Simulation summary

Al$_{0.83}$Sc$_{0.17}$N:In (12.5 cat%), layered hexagonal structure with the layers fixed flat, stress-free, one quasi-random Al34Sc8In6N48 cell; r²SCAN+rVV10; effective coordination number of N: 4.4; mean bond length of N: 2.003 Å
vacant O site near the boundary between non-crystalline Al$_{2}$O$_{3}$ and non-crystalline In$_{3}$GaZn$_{2}$O$_{8}$, 5.4 Å into the amorphous In3GaZn2O8 from interface 1, at a site bonded to 3 In + 1 Zn; HISS (remark: one site in one model; a nearby site is lower; a lower state of another sort isn't counted; not converged with the cell's size; a charge may be bound only by the small cell; a lower structure may be missing; the same calculation in HSE06 missed its lab check); effective correlation energy U (charge +1): -0.46 eV
gas-phase ion-pair formation e⁻ + ZnEt2(thf) → ZnEt(thf)⁺ + C2H5⁻ + e⁻, thf: tetrahydrofuran; B2GP-PLYP-D3(BJ)//ωB97X-D3(BJ) (remark: not checked against measurements); thermochemical threshold energy at 0 K: 7.97 eV
bare W(110), reaction C5H13O2Si* + H2 → C5H14O2Si + H* at a full inhibitor layer of trimethoxy(propyl)silane (bound by Si(nPr)(OMe)3 → SiC5H13O2* + CH2O* + ½ H2; 2.0 per nm²), 1.48 nm² cell; RPBE//r²SCAN+rVV10 (remark: r2SCAN+rVV10 missed its lab check on layers' densities and losses; the reference surface relaxed to a lower form); reaction energy (from the separated reactants to the adsorbed products): 0.33 eV; reaction energy (from the separated reactants to the separated products): -0.95 eV; desorption energy of the gaseous product: -1.28 eV
amorphous InGaZnO$_{4}$ cooled from the melt at 270 K/ps, O atom (bonded to 1 In and 2 Ga; 3.95 Å from the defect) at an O vacancy (charge 0; the missing O was bonded to 1 In and 2 Zn; nearest metals Zn at 1.7 Å, Zn at 1.7 Å, In at 2.5 Å, Ga at 3.6 Å and Zn at 3.6 Å); r2SCAN meta-GGA (remark: such values missed their lab check; a learned potential made the glass); quadrupole coupling C_Q of ¹⁷O: 3.79 MHz; field-gradient asymmetry η: 0.60
16-formula-unit anatase TiO$_{2}$ supercell with 1 Ce substituted for Ti, stress-free, space group C2, the ideal anatase cell's axes a ≤ b, single domain at 0 K and fixed strain; r²SCAN+rVV10 with PBEsol's Born charges and ε∞ (remark: this method missed its lab check; seems to include a switch that may be irreversible; the cell is polar, so this may be a frozen ferroelectric's response); permittivity between fields of ±1 MV/cm (along b): 80.0; polarization induced by 1 MV/cm (along b, in the stiffer sense): 5.62 μC/cm²; energy density stored at 1 MV/cm (along b, in the stiffer sense): 2.71 J/cm³; polarization induced by 1 MV/cm (along b, in the softer sense): 8.36 μC/cm²; energy density stored at 1 MV/cm (along b, in the softer sense): 2.96 J/cm³
protonolysis reaction ScBr$_{3}$(g) + HCl(g) → ScBr$_{2}$Cl(g) + HBr(g); ωB97X-D3(BJ); Sc-Cl distance (new bond in the first product): 2.26 Å; Sc-Cl Mayer bond order (new bond in the first product): 1.11; Hirshfeld charge on the Sc in the first product: 0.63 e; H-Br distance (new bond in the second product): 1.42 Å; H-Br Mayer bond order (new bond in the second product): 0.99
a stack of MoSe2, WSe2 and MoSe2 (bottom to top) in AbA BcB CbC stacking, sites lettered from the bottom, anions in capitals, strained to a common lattice; rev-vdW-DF2 with spin-orbit coupling (remark: not checked against measurements); computed band gap: 0.9 eV
TiSi$_{2}$ (titanium disilicide) (Fddd), O$_\text{i}$ migration, with a the shortest axis and c the longest, in the fastest direction, along [100]; r²SCAN+rVV10 + harmonic transition-state theory on rescaled r²SCAN geometries and vibrations (remark: not checked against measurements; reaching this path from the most stable site may cost more); log10 of the diffusivity in m²/s (100 °C): -13.7; log10 of the diffusivity in m²/s (400 °C): -10.5; log10 of the diffusivity in m²/s (800 °C): -9.1; activation energy of diffusion (Arrhenius slope at 400 °C): 0.52 eV; log10 of the diffusion prefactor D0 in m²/s (400 °C): -6.6
partially Cl-substituted Si(110):H (one H per top Si atom, 7.2 H nm⁻² exchanged for Cl), reaction H(surface) + 1/2 Cl2(g) → Cl(surface) + 1/2 H2(g), 1.25 nm² cell; HSE06//r²SCAN+rVV10 (remark: r2SCAN+rVV10 missed its lab check on metals); mean reaction energy (from zero up to this coverage): -1.45 eV
Nb(CH3)Cl2 adsorbed on Si-terminated NbSi2(10-12); rev-vdW-DF2 (remark: the surface itself rearranges); shortest bond from adsorbate Nb to surface Si: 2.60 Å; shortest bond from adsorbate Nb to surface Nb: 2.95 Å; shortest bond from adsorbate C to surface Nb: 2.56 Å; shortest bond from adsorbate H to surface Nb: 2.26 Å; shortest bond from adsorbate Cl to surface Nb: 2.56 Å; Nb-C bond length within the adsorbate: 2.25 Å
gas-phase dissociation HMe-amd⁺ → CH3NCCH3⁺ + NHMe, parent molecule: N,N'-dimethylacetamidine; ωB97M-V//ωB97X-D3(BJ) (remark: not checked against measurements); dissociation energy at 0 K: 1.61 eV
m-HfO$_{2}$(001) on a-SiO$_{2}$, Hf atom (bonded to 6 O at 1.92 to 2.20 Å; 5.3 Å from the defect's centre; 1.2 Å into the monoclinic HfO2 from the interface) at interstitial H (charge +1; 1.5 Å into the amorphous SiO2 from the interface) in a stack; PBEsol ΔSCF on HSE06 geometries (remark: atoms' shifts narrowly missed their lab check; one small model of the interface; the frozen core made Hf's shifts 21% too large in test molecules); core-level Hf 4f binding-energy shift (relative to the same atom without the defect): 0.22 eV; initial-state part of the Hf 4f shift (relative to the same atom without the defect): 0.22 eV; final-state (screening) part of the Hf 4f shift (relative to the same atom without the defect): 0.00 eV
BSG oxide with a 4:15 B-to-Si atomic ratio (simulation cell Si$_{30}$B$_{8}$O$_{72}$), one Ar atom, at one cell's bottleneck, in a ring of 8 Si and 8 O atoms, centred 2.04 Å from the nearest atom of the undisturbed glass, closest contact Ar to O 2.73 Å; r²SCAN+rVV10 (remark: not checked against measurements; the glass is a bond-switching model); barrier to permeation (highest point of the easiest path through the glass, relative to the free gas): 0.85 eV; barrier to diffusion (highest point of the easiest path through the glass, relative to the lowest site): 1.12 eV; zero-point correction to the barrier to permeation: 0.02 eV
aqueous-phase scission of the scandium–nitrogen bond in Sc(OH)$_{2}$(H$_{2}$O)-NHSc(OH)$_{2}$(H$_{2}$O) (a molecular model for ScN) by H$_{3}$PO$_{4}$, 3 further explicit waters, etchant at 1 mol/L, a path on which the metal first binds the new group; ωB97M-V/SMD//B3LYP-D4 (remark: this method missed its lab check; includes the metal's uptake of water; the metal may hold too few waters; forms with a further bridge, which can be much lower, were left out); Gibbs energy of the reactant complex relative to the separated reactants (25 °C): -98.4 kJ/mol; Gibbs energy of the first transition state relative to the separated reactants (Sc-O forms, 25 °C): -91.7 kJ/mol; Gibbs energy of the first intermediate relative to the separated reactants (with the bond whole and a new group other than water on the metal, 25 °C): -138.1 kJ/mol; Gibbs energy of the second transition state relative to the separated reactants (Sc-O forms, 25 °C): -98.9 kJ/mol; Gibbs energy of the second intermediate relative to the separated reactants (with the bond whole and a new group other than water on the metal, 25 °C): -138.2 kJ/mol; Gibbs energy of the product complex relative to the separated reactants (25 °C): -191.3 kJ/mol
amorphous Ga2O3, Ga atom (bonded to 5 O; 3.45 Å from the defect) at an O vacancy holding two H (charge +2; as one H on metal and a hydroxyl; the missing O was bonded to 3 Ga; nearest metals Ga at 1.8 Å, Ga at 1.9 Å, Ga at 2.4 Å, Ga at 3.1 Å and Ga at 3.5 Å); LAK on r²SCAN geometries (remark: such values missed their lab check; a learned potential made the glass; the sign means little, as η is near 1); quadrupole coupling C_Q of ⁷¹Ga: -16.1 MHz